Computed values

At the LDA level, Bi3SbTe6 (R3m, rhombohedral) shows a formation energy of -0.18 eV atom⁻¹.